Computed values

* the gas-phase dissociative ionization e⁻ + CH3CCl3 → CCl3CH2 + H⁺ + 2 e⁻, parent molecule: 1,1,1-trichloroethane: B2GP-PLYP-D3(BJ)//ωB97X-D3(BJ) (remark: this method's mean absolute error is over its lab check's limit) 0 K thermochemical threshold energy 17.88 eV